| formula | space group | case | method | remark | result |
|---|---|---|---|---|---|
| Mo3VS6Se2 | No. 6 | neutral antisite Se on the S sublattice (Se_S) (site 2 of 6), 24-atom cell, chemical potentials of the pure elements | HSE06+D3(BJ) | doubtful: it includes the strain energy of another functional's geometry | defect formation energy 0.41 eV |
| TaPt14Cu | No. 123 | - | HSE12 | - | DOS near EF (about ±0.4 eV) 0.633 states/eV per atom |
| In2GaAlP4 | Pc | - | r2SCAN | - | unit-cell parameter a 6.979 angstrom; cell parameter along the b axis 8.038 angstrom; c-axis length 6.954 angstrom |
| PtPd3Ga4 | No. 146 | neutral missing Pd atom (v_Pd), 32-atom cell, chemical potentials of the pure elements | r2SCAN | - | defect formation energy 1.56 eV |
| ScPtAg | P4/nmm | neutral Sc vacancy, 24-atom cell | r2SCAN | - | average outward displacement of the defect's nearest neighbors -0.148 angstrom; maximum change in position of a host atom 0.404 angstrom |
| (100) TaRuCo2 surface | No. 139 | thickness t = 5.5 Å | HSE06 | - | electron work function 4.51 eV |
| Ag2ZnCl4 | I-4 | neutral Cl vacancy, 35-atom cell | PBEsol | - | total spin magnetic moment of the cell 0.998 μ_B; maximum site-projected spin moment 0.109 μ_B |
| YSc2N3 | P21/m | (100) surface, 11.3 Å film | r2SCAN | - | IP 3.10 eV |